Simulation summary

compound  symmetry  system  theory  remark  result
In$_3$Ga$_4$Ge$_2$ (10$\bar{1}$0)  P$\bar{6}$2m, hexagonal  12.5 Å film  GGA-PBEsol  -  surface energy 0.6 J/m2
Sc$_6$SiS$_5$  C2/m, monoclinic  $\mathrm{Ge_{Si}}$, 1 in 4  r²SCAN  -  density of states within about 0.4 eV of the Fermi level 0.431 states/eV per atom
Ag2TlAsS4  I222  (001) surface, 12.1 Å film  GGA-PBEsol  -  surface energy 0.2 J/m2
MoPt$_5$Cu$_4$ (101)  P4/mmm, tetragonal  5.4 Å film  EAM (force field)  -  surface energy 2.4 J/m2
TiSe2  R-3m  -  r²SCAN  -  density of states within about 0.2 eV of the Fermi level 0.215 states/eV per atom; mean Fermi velocity 3.549 10⁵ m/s
Hf3MoC2Si2  P3m1  neutral Si vacancy (next to 3 Hf and 3 Mo), 32-atom cell  r²SCAN  -  mean outward shift of the defect site's first shell of neighbours 0.045 Å; largest shift of a host atom 0.103 Å
La$_2$Sc$_2$Sb$_2$P (100)  I4/mmm, tetragonal  9.6 Å film  r²SCAN+SOC  doubtful: it includes the strain energy of another functional's geometry  surface energy 0.8 J/m2
KTcO$_3$ (001)  P2$_1$/m, monoclinic  6.5 Å film  r²SCAN  -  electron affinity 2.4 eV
Cu$_3$NbS$_2$Te$_2$  Cmm2, orthorhombic  $\mathrm{Cl_{Te}}$, 1 in 8  DD-RSH-CAM  -  calculated gap between filled and empty levels 1.236 eV; net spin moment of the cell 1 μB; largest spin moment on one atom 0.631 μB
Mg$_3$Y$_3$PtCuZn  P3, trigonal  $\mathrm{Mg_{i}}^{0}$, 27-atom cell  r²SCAN+SOC  -  density of states within about 0.4 eV of the Fermi level 0.622 states/eV per atom
Ir$_5$Co$_4$  I4/mmm, tetragonal  $\mathrm{C_{i}}^{0}$, 27-atom cell  r²SCAN  not the ground state  largest shift of a host atom 0.109 Å
La$_4$AgZn$_2$Al (10$\bar{1}$0)  R$\bar{3}$m, rhombohedral  6.1 Å film  PET-MAD-S 1.6 (machine-learned potential)  -  surface energy 0.9 J/m2
Zr$_3$VTe$_8$  R$\bar{3}$m, rhombohedral  -  rVV10  -  density of states within about 0.4 eV of the Fermi level 0.506 states/eV per atom; spin polarisation near the Fermi level 42.12 %; shear modulus (Hill average) 10.47 GPa; Young's modulus (Hill average) 27.92 GPa; elastic constant C11 61.46 GPa; elastic constant C12 17.96 GPa
La3InSn3  P-1  neutral La vacancy (7-fold site), 28-atom cell, from the pure elements  GGA-PBEsol  -  defect formation energy 2.9 eV
Ag2HPS4  P1  Ge substituting for P, 1 in 4  r²SCAN+D3(BJ)-ATM  -  substitution energy 0.6 eV
ScNbO4  C2/c  (010) surface, 10.5 Å film  TASK  doubtful: the cells may differ in a second way, such as a distortion that only some of them made, so their differences needn't come from the stated change  electron affinity 2.4 eV
Cs$_2$GeAs$_2$  Ibam, orthorhombic  -  r²SCAN  -  calculated widest gap near the Fermi level 1.198 eV; calculated gap between filled and empty levels 1.198 eV
SrZn$_2$ (11$\bar{2}$0)  P6/mmm, hexagonal  11.1 Å film  r²SCAN+SOC  -  calculated band gap 0.0 eV
IrIn$_3$ (010)  Pnma, orthorhombic  8.3 Å film  GGA-PBEsol  doubtful  density of states within about 0.2 eV of the Fermi level 0.502 states/eV per atom
SbSe2  -  neutral Sb-on-Se antisite in a sheet, 48-atom cell, Se-rich  MS0  doubtful: it includes the strain energy of another functional's geometry  defect formation energy -0.2 eV
AgInBi (110)  F$\bar{4}$3m, cubic  12.0 Å film  r²SCAN  -  surface energy 0.4 J/m2
RhNbO$_4$  -  (001) film, about 13 Å thick (on the ordered crystal's own axes), with Se for the outermost O  GGA-PBEsol  -  mean distance to the nearest neighbour 2.007 Å; height between the outermost atoms 13.49 Å; distance from a replaced site to the nearest atom of the rest of the film 2.357 Å
CaNbIr$_2$Zn  F222, orthorhombic  -  r²SCAN  -  volume 19 Å³/atom
Ca$_2$AgO$_6$At  R3, rhombohedral  $\mathrm{Se_{At}}$, 1 in 4  HSE  doubtful: a missing or small moment may come from starting with too little spin, or none  calculated gap between filled and empty levels 0.000 eV